First-principles data

compound	space group	case	functional	remark	result
(0001) face of bare ruthenium	-	ordered monolayer of the phosphonic acid C8H19O3P (R-PO(OH)2 → RPO3H* + ½ H2, R = octyl), 2-molecule cell, 4.54 molecules/nm²	rev-vdW-DF2	-	tail gauche bond count 0 per cell; number of adsorbate–surface bonds averaged over the molecules 3 per molecule; bond length ⟨r(O_mol–Ru_surf)⟩ 2.23 Å
amorphous In-Ga mixed oxide with a molar In-to-Ga ratio of 1:1	-	O atom (neighbours Ga at 1.88 Å (which has 5 O), In at 2.15 Å (5 O), In at 2.16 Å (5 O), In at 2.33 Å (7 O)), pristine structure from quench run 1	HSE06 ΔSCF on r²SCAN geometries	not checked against measurements; a learned potential made the glass	O 1s core-level binding energy shift relative to the O average in the defect-free film -0.11 eV
Ag on In's site in free-standing monolayer InSe	-	-	r²SCAN+rVV10	-	stable charge state at midgap Fermi level 0.00 e
gaseous SiMe2Cl⁺	-	singlet, cation of: chlorodimethylsilicon	ωB97X-D3(BJ)	-	Si Hirshfeld charge 0.68 e; net charge on each methyl ligand from Hirshfeld population analysis 0.12 e; Cl Hirshfeld charge 0.07 e
the product complex of the gas-phase protolysis Ir(acac)(CO)2 + HCl → IrCl(CO)2 + Hacac	-	singlet; Hacac: acetylacetone (enol), acac: acetylacetonate	ωB97X-D3(BJ)	-	scissile Ir–O bond distance 2.12 Å; MBO(Ir–O) for the bond broken during the reaction 0.29; scissile H–Cl bond distance 4.03 Å; MBO(H–Cl) for the bond broken during the reaction 0.00; Ir–Cl distance (bond formed in the reaction) 2.33 Å; Mayer bond order of the Ir–Cl bond formed in the reaction 0.74
Si0.5Ge0.5(100)-2×1 passivated with one hydrogen atom per dimer atom	-	recoil ejection of GeH from the surface, kick along the outward normal to the group GeH as a whole, which has 2 Ge-Ge and 1 Ge-Si bonds to the surface and whose Ge lies 1.45 Å below the highest atom, 1.22 nm² cell at 0 K, one trajectory after a recoil of 8.735 eV	r²SCAN molecular dynamics	-	E_kin,⊥(GeH) at t = 10.65 fs 7.92 eV; E_kin,⊥(GeH) at t = 22.46 fs 6.06 eV; E_kin,⊥(GeH) at t = 36.44 fs 4.08 eV; E_kin,⊥(GeH) at t = 52.53 fs 3.15 eV; E_kin,⊥(GeH) at t = 72.01 fs 2.41 eV; E_kin,⊥(GeH) at t = 93.03 fs 1.71 eV
Ni(CO)4 on Al/Ni-terminated NiAl(110) with 12.8 preadsorbed Al atoms/nm²	-	surface cell area 0.94 nm²	RPBE//rev-vdW-DF2	the same calculation in rev-vdW-DF2 missed its lab check on clean surfaces; the surface itself rearranges; an adsorbed state may be short-lived; it binds differently on the clean surface	adsorption energy relative to that on the clean surface (positive = destabilized) -0.01 eV
N_O in amorphous In-Ga-Zn-O (In:Ga:Zn = 2:1:1)	-	E_F at CBM, vs. ½N2 and ½O2, original O-site coordination: 1 Ga (1.87 Å) + 2 In (2.10, 2.25 Å)	HSE06	a learned potential made the glass; not checked against measurements, and a related check on crystals missed; one site in one model	formation energy of the defect in the +1 charge state 4.97 eV; formation energy of the defect in the -1 charge state 3.81 eV
hexagonal Si2Ta	P6222	W diffusing by the vacancy mechanism, Ta-site substitutional–vacancy pair, vacancy also on the Ta site	optB86b-vdW on r²SCAN geometries	the same calculation in r2SCAN missed its lab check; a lower path may be missing	diffusion activation energy at constant vacancy concentration 5.43 eV
(0001) surface of β-Si3N4 covered with 6.0 F/nm² and 6.0 NH/nm²	-	ligand transfer F* + BCl3 → Cl* + BFCl2, which hands Cl to a top Si atom (originally bonded to 3 N and 1 F), 1.50 nm² surface cell	HSE06-D3(BJ)//r²SCAN+rVV10	r2SCAN+rVV10 missed its lab check on barriers	forward activation barrier starting from the adsorbed reactant 1.58 eV; saddle-point energy relative to the separated reactants 1.16 eV; E_a,rev (from the adsorbed products) 1.49 eV; effective barrier including desorption, defined as the largest rise from any state to a later state 1.58 eV
a single Al adatom on TiN(111), with a full layer of O in the places of the next N	-	-	rev-vdW-DF2	the same calculation in r2SCAN+rVV10 missed its lab check on barriers; an idealized termination	lowest-barrier direction's hop activation energy 0.404 eV
dissociative electron attachment to gas-phase Mo(CO)3(NH3) producing Mo(CO)2(NH3)⁻ and CO	-	-	r²SCAN-D4//ωB97X-D3(BJ)	not checked against measurements	minimum energy thermochemically required for the reaction at 0 K 2.07 eV
gas-phase reaction ZnMe(NEtMe) → ZnMe(NHMe) + C2H4	-	-	ωB97M(2)//PBE0-D3(BJ)	not checked against measurements	ΔH‡ (298 K), one step 267.1 kJ/mol
cubic NTa	Fm-3m	[110] tensile deformation with full transverse and shear relaxation	RPBE	in r2SCAN the structure is unstable, or nearly so, even before it's strained	true tensile stress σ at ε = 1% 1.64 GPa; true tensile stress σ at ε = 2.5% 4.44 GPa; true tensile stress σ at ε = 5% 8.05 GPa; true tensile stress σ at ε = 6.2% 9.55 GPa; true tensile stress σ at ε = 6.9% 9.96 GPa; true tensile stress σ at ε = 7.5% 9.84 GPa
Sb_3 cluster on 1L-WS2	-	most favorable adsorption geometry found, cluster unreacted with the surface	r²SCAN+rVV10	this method missed its lab check; a much lower form may have been missed	energy gain per atom on clustering of isolated adatoms (positive if clustering is favourable) 1.69 eV; single-atom removal energy, referenced to an isolated adatom on the surface 2.38 eV; average binding energy per atom of the supported cluster, free-atom reference (positive = bound) 1.92 eV
AlN	-	N_i defect, q = -1	r²SCAN	such values missed their lab check, which had only other elements	initial-state Al 2p BE shift vs. pristine bulk (one atom, 1.7 Å from defect center) -1.09 eV; initial-state ΔE_B(Al 2p) w.r.t. perfect crystal (avg. of 2 atoms at r = 2.0 Å from defect center, lower-valued of 2 site types at this r) -0.62 eV; initial-state ΔE_B(Al 2p) w.r.t. perfect crystal (one atom at r = 2.0 Å from defect center, higher-valued of 2 site types at this r) -0.44 eV; initial-state Al 2p BE shift vs. pristine bulk (one atom, 3.0 Å from defect center) -0.76 eV; Al 2p binding-energy shift from the defect-free crystal in the initial-state approximation (average of 2 atoms 3.4 Å from the defect center) -0.28 eV
Gd impurity replacing Hf at the 180° DW on (100) in the polar o-phase (Pca2_1) of Hf0.5Zr0.5O2	-	no reversal of the tetragonal pattern, no shift between polar layers, [001]-ordered alternating cation planes, defect charge -1 e, site (0, 0, 0) in the nonpolar parent cell, areal defect density on the wall 1/(51 Å²)	PBEsol on r²SCAN+rVV10 geometries	not checked against measurements; the two domains differ here, though by symmetry they shouldn't; the fixed cell favours places midway through a step; uncorrected for its images' field, which can attract the wall	E_b to the domain wall (positive if attractive) -0.010 eV
trigonal O2Si	P3121	(10-11) cleavage, α-quartz polymorph, O/O terminations, corrugated fracture surfaces overlapping by 0.76 Å along the plane normal	r²SCAN	not checked against measurements; this cut was chosen for its relaxed work, and a flat one may break fewer bonds; the indices depend on the axes' setting, which may be turned 180° about c from the usual one	theoretical cohesive strength for rigid-block separation 46.3 GPa
monoclinic ZrO2	P21/c	Co on Zr's site, net spin 4 μB at charge -1 and 3 μB at charge -2	DD-r²SCAN	such barriers missed their lab check, and real ones can be far lower	ΔE_b for electron capture, q = -1 (classical, from potential energy curves along the configuration coordinate) 1.62 eV; ΔE_b for e⁻ capture (Marcus), initial charge state -1 1.61 eV
Ru atom occupying an Ta site in amorphous Ru50Ta50	-	mean value over the sites sampled	RPBE on r²SCAN geometries	not checked against measurements; a learned potential made the glass; only 1 site gave a value; sites were chosen for an easy hop of the host's atom	binding energy to a neighboring Ta vacancy (positive = attractive) -0.03 eV
gas-phase dissociative electron attachment e⁻ + SiHMeCl2 → SiMeCl2 + H⁻	-	-	B2GP-PLYP-D3(BJ)//ωB97X-D3(BJ)	not checked against measurements	minimum energy thermochemically required for the reaction at 0 K 3.32 eV
isolated neutral O–Y diatomic system	-	classical trajectories on the repulsive branch of the lowest potential curve found, at the stated c.m. energy	scalar-relativistic Hartree-Fock	not checked against measurements	σ_m at 100 eV 2.61 Å²; σ_m at 300 eV 1.61 Å²; σ_m at 1000 eV 0.783 Å²; σ_m at 3000 eV 0.347 Å²
dissociation of adsorbed SiCl into Cl* and Si* on Rh(211) at a Si precoverage of 23.4 nm⁻²	-	surface cell area 1.07 nm²	r²SCAN+rVV10//rev-vdW-DF2	the same calculation in rev-vdW-DF2 missed its lab check on clean surfaces' barriers; the layer has a lower arrangement that the search missed; the barrier may be far too high, as the path may not begin at the reactant's lowest pose; the surface itself rearranges; counts from the reactant's rearranged layer; the top may be too high, as its layer is in a higher form than the reactant's; only an estimate, as no saddle converged; the slab's lower magnetic state isn't used	difference in gas-referenced transition-state energy between the covered and clean surfaces (covered − clean) 6.45 eV
isolated neutral Kr–Pd diatomic system	-	lowest electronic state found, head-on collision, vs. center-of-mass energy	scalar-relativistic PBE0	not checked against measurements	minimum internuclear distance at a collision energy of 1 eV 2.049 Å; minimum internuclear distance at a collision energy of 3 eV 1.875 Å; minimum internuclear distance at a collision energy of 10 eV 1.643 Å; minimum internuclear distance at a collision energy of 30 eV 1.404 Å; minimum internuclear distance at a collision energy of 100 eV 1.134 Å; minimum internuclear distance at a collision energy of 300 eV 0.904 Å